DFT results

SevenNet-0 (machine-learned potential) run on RbMgCrF6 (space group P312) finished: cell volume per atom = 17.0 Å3/atom